Simulation summary

Compound	Space group	System	Method	Remark	Result
tetragonal MgAuCu2	I4/mmm	(100) surface, 7.7-Å-thick slab	HSE	-	theoretical bandgap 0.00 eV
delafossite YCuO2	R-3m	scandium-for-copper substitution, 1-in-7 replacement	PET-OMat-S (machine-learned potential)	-	energy of substitution -1.57 eV
rhombohedral La4Cu4S7O	R3m	-	GGA-PBEsol	-	median of the optical transition energies 4.435 eV
tetragonal TaNb14Sb	P4/mmm	neutral vacant niobium site (site 1 of 5), 32-atom cell, chemical potentials of the pure elements	HSE	doubtful: it includes the strain energy of another functional's geometry	E_f 2.90 eV
YAl	Pm-3m	-	GGA-PBEsol	-	volume per atom 22.6 A^3/atom
orthorhombic MgPt3	Cmmm	-	HSE	-	bulk modulus 206 GPa
rhombohedral Rb3K2CuP2	R-3m	-	HISS	-	volume per atom 31.0 A^3/atom
monoclinic Ir3PtGe4	Pm	copper-for-iridium substitution (site 1 of 3), 1-in-12 replacement	r²SCAN	-	DOS near E_F (about ±0.4 eV) 0.244 states/eV per atom
tetragonal Hf4NbN4	I4/m	neutral native nitrogen interstitial, 36 atoms per supercell	vdW-DF3-opt1	-	DOS near E_F (about ±0.4 eV) 0.320 states/eV per atom
Ba2ZnSi3	Fmmm	Cu substituting for Zn, 1 in 4	r²SCAN	-	energy of substitution -0.07 eV
tetragonal Ti2CuSn	P4/mmm	-	r²SCAN	-	DOS near E_F (about ±0.4 eV) 0.949 states/eV per atom
rhombohedral Sc4RhInGa2	R-3m	-	optPBE-vdW	doubtful: it includes the strain energy of another functional's geometry	formation energy from the elements -0.62 eV per atom